| crystal | space group | case | method | remark | result |
|---|---|---|---|---|---|
| IrSi | Pnma | interstitial Cl, most stable site, Cl taken from HCl with release of H2 | RPBE on rescaled r²SCAN geometries | not checked against measurements; the small cell strains the interstitial, raising its energy | solution energy (without zero-point energy) 5.84 eV; solution energy (with zero-point energy from r2SCAN) 5.85 eV |
| pristine ruthenium (0001) substrate | - | C atom (bonded to H and 2 C) of intact adsorbed Pt(MeCp)Me3, coverage 0.99 per nm² | RPBE ΔSCF on r²SCAN+rVV10 geometries | not checked against measurements; partly dissociated, with a bond stretched by over 18%; at best metastable, as a reacted form is lower | core-level C 1s binding-energy shift (relative to C bonded to H, 2 C and Pt in gaseous Pt(MeCp)Me3, 1.43, 1.43 and 2.33 Å from its heavy neighbours, after adding the adsorbate-free surface's work function) -1.49 eV |
| Si0.5Ge0.5(100)-(2×1), with one H on each dimer atom | - | etch step (*Ge)(*Si)Si(OH)2 + H2O(g) + H2O(g) → (*Si)Si(OH)3 + *GeH + H2O(g) (H2O breaking the Si-Ge back bond, with a second H2O as the proton's relay; once the site has reacted with 1 H2O), at the Si that starts bonded to O at 1.64, O at 1.65, Si at 2.36 and Ge at 2.40 Å, whose 2.40 Å bond breaks, 1.22 nm² cell | r²SCAN+rVV10 | its k-points omit Γ, so the gap may be too wide; one random arrangement of the alloy | highest occupied level of the slab (before the step, relative to vacuum) -4.97 eV; lowest unoccupied level of the slab (before the step, relative to vacuum) -3.26 eV; highest occupied level of the slab (after the step, with any gaseous product gone, relative to vacuum) -5.16 eV |
| aluminum arsenide (AlAs) | F4̄3m, No. 216 | Cu_Al at the Al core of the 90° Shockley partial dislocation, Burgers vector 1/6⟨112⟩, line along ⟨110⟩, glide plane (111), core structure: glide set, with the double-period reconstruction, one defect per 16.1 Å of line | r²SCAN | - | distance from Cu to its nearest atom (in the bulk, charge -1) 2.40 Å; Löwdin charge of Cu (in the bulk, charge -1) 0.82 e; Hirshfeld moment of Cu (in the bulk, charge -1) 0.30 μB |
| surface obtained from the bare (111) face of bixbyite-structured Y₂O₃ by exchanging 3.1 O per nm² for 2 Br apiece | - | reaction O(surface) + 2 HBr(g) → 2 Br(surface) + H2O(g), 1.94 nm² cell | RPA@PBEsol//r²SCAN+rVV10 | not checked against measurements; a rebuilt layer, which a real surface needn't reach | mean reaction energy (from zero up to this coverage) -3.08 eV |
| the product complex of the gas-phase silylation Co(tmeda)Cl2 + SiH2Cl2 → Co(SiHCl2)(tmeda)Cl + HCl | - | quartet; tmeda: tetramethylethylenediamine | PBE0-D3(BJ)//ωB97X-D3(BJ) | not checked against measurements | enthalpy at 298 K relative to the separated reactants 68.0 kJ/mol |
| a-Ga₂O₃ | - | Ga atom (neighbours O at 1.90, 1.93 and 1.99 Å; H at 1.51 Å; nearest metal Ga at 2.94 Å; 1.51 Å from the defect) at an O vacancy holding one H (charge +1; as H on metal; the missing O was bonded to 3 Ga; nearest metals Ga at 1.6 Å, Ga at 2.8 Å, Ga at 3.0 Å, Ga at 3.1 Å and Ga at 3.3 Å) | LAK ΔSCF on r²SCAN geometries | not checked against measurements; a learned potential made the glass; without the cell's charged background, about 0.2 eV higher per unit of positive charge | core-level Ga 2p binding-energy shift (relative to its element's mean in the defect-free film) 0.40 eV |
| amorphous Al2O3 with 7.2 OH per nm² | - | O atom (bonded to C, and to Al of the surface; accepting an H bond from O) of intact adsorbed 2,2,6,6-tetramethyl-3,5-heptanedione (enol), coverage 0.45 per nm² | PBEsol ΔSCF on r²SCAN+rVV10 geometries | not checked against measurements; one small patch, and a learned potential made the glass; the surface is metastable, as it has a lower form | core-level O 1s binding-energy shift (relative to O bonded to C in gaseous Hthd) 0.50 eV |
| β-Si₃N₄(0001) (NH₂: 6.0 nm⁻², NH: 6.0 nm⁻²) | - | etch step (*N)2(*NH)GeF + HF(g) + H2O(g) → (*N)2GeF2···*NH2 + H2O(g) (HF adding across the Ge-N back bond (to *NH), with H2O as the proton's relay; Ge in place of the reacting Si atom), 1.50 nm² cell | transition-state theory on HSE06-D3(BJ)//r²SCAN+rVV10 with a ωB97M-V cluster correction | r2SCAN+rVV10 missed its lab check on barriers; a proton is already shared or passed in the adsorbed state | log10 of the rate constant of crossing the barrier in s⁻¹ (from the adsorbed state, 25 °C) -7.2; log10 of the rate constant of crossing the barrier in s⁻¹ (from the adsorbed state, 250 °C) 1.0; log10 of the rate constant of crossing the barrier in s⁻¹ (from the adsorbed state, 600 °C) 5.3 |
| single Re atom on suspended single-layer 1H-NbS₂ with one V_S in the top face | - | - | r²SCAN+rVV10 on rev-vdW-DF2 geometries | this method missed its lab check; noisy, as this method makes the sheet falsely magnetic | binding energy (at its deepest site, against the free atom, positive if bound) 5.64 eV; energy relative to the free atom (at the transition state for passing through) -3.76 eV; energy relative to an adatom on the pristine sheet (at its deepest site) 0.34 eV; energy relative to an adatom on the pristine sheet (at the transition state for passing through) 2.22 eV |
| gaseous AlMe3(OMe2) | - | name: (dimethyl ether)trimethylaluminium | binary-encounter-Bethe (BEB) theory on G0W0 levels//ωB97X-D3(BJ) | this method missed its lab check | peak total electron-impact ionization cross section 21.3 Å² |
| amorphous In-Ga mixed oxide with a molar In-to-Ga ratio of 2:1 | - | In atom (bonded to 5 O at 2.00 to 2.39 Å), defect-free, quenched sample 4 | r²SCAN with semicore states | such values missed their lab check, which had only other elements; a learned potential made the glass | quadrupole coupling C_Q of ¹¹⁵In 338 MHz |
| a free-standing (101) film of 6 cation layers cut from tetragonal (P42/nmc) Hf0.5Zr0.5O2 | - | indexed on a 3.6 × 3.6 × 5.2 Å cell, Hf and Zr in alternate planes, with 2 H2O taken up on each face, doped with 1 Si for Hf per 45 Å² cell, dopants in the second cation layer at the face with the higher vacuum level before doping | r²SCAN+rVV10 | not checked against measurements | solution energy (taking up α-cristobalite and giving off monoclinic HfO2) 0.447 eV per Si |
| Rh(111) surface carrying 1.3 adsorbed fluorine atoms per nm², with no termination before adsorption | - | 0.75 nm² cell | r²SCAN+rVV10 | its electronic state is in doubt; r2SCAN+rVV10's magnetism here may be an artefact; this method missed its lab check on level shifts | work function 5.47 eV; change in work function from the unmodified surface 0.23 eV |
| adsorbed Pb monomer on fully Cl-capped Si(111) (one Cl per topmost Si) | - | - | HSE06//r²SCAN+rVV10 | the same calculation in r2SCAN+rVV10 missed its lab check on barriers; the program warned about an electronic state | hopping diffusion barrier in the easiest direction 0.406 eV |
| nickel silicide (NiSi₂) | Fm3̄m, No. 225 | solute Ca atoms, rich limits set by the pure elements or spontaneous vacancies, ignoring other compounds | PBEsol on r²SCAN geometries | the same calculation in r2SCAN missed its lab check | equilibrium activation energy of diffusion by Si vacancies, from its most stable site (Ni-rich) 0.75 eV; equilibrium activation energy of diffusion by Si vacancies, from its most stable site (Si-rich) 1.43 eV |